PBEsol run on Co at the Σ5 (210)[001] symmetric tilt grain boundary of Cu (fcc), solute coverage of 1.17 nm⁻² (remark: the same calculation in r2SCAN missed its lab check; the solute's site lies off the boundary plane) finished: segregation energy at the most stable site, relative to the most stable site in bulk Cu (negative = bound) = 0.12 eV